compound & functional & electron-phonon coupling λ \\
\hline
fluorite protactinium dioxide & linear response in PBEsol & 0.36 \\